DFT results

Task: estimate the optB88-vdW result for ordered Pd4Te0.5S0.5 (P-4) (remark: doubtful: it includes the strain energy of another functional's geometry).
Answer: energy of mixing from Pd4S and Pd4Te in the P-421c structure 2.549 meV/atom